Formula  Case  Functional  Remark  Lowest segregation energy E_seg,min with respect to the most stable solute site in bulk Mo (negative if bound) [eV]
H-doped Σ17(530)[001] symmetric tilt grain boundary in bcc Mo  1.15 solute atoms per nm²  DFT-PBEsol  the same calculation in r2SCAN missed its lab check  -0.86